First-principles data

an M-phase (P21/c) HfO2 (001) film with 6 layers of metal ions and vacuum on both sides (2 × 1 lateral supercell, no passivation, La_Hf ×1 and F_O ×1 per 53 Å² cell, dopants in the outermost cation plane) was studied in r2SCAN on r2SCAN+rVV10 geometries (remark: not checked against measurements), where its solution energy (taking up hexagonal La2O3 and HF and giving off monoclinic HfO2 and H2O) equals -2.927 eV per La and its change on doping in the vacuum-level step (face near the dopants minus far face) equals -1.04 eV.